First-principles data

Compound  Space group  Theory  Result
Mg4Sb2N  I4/mmm, #139  r2SCAN  compression modulus 67 GPa
HfRh4Zn2Al  P4/mmm, #123  r2SCAN  DOS at E_F 0.22 per eV per atom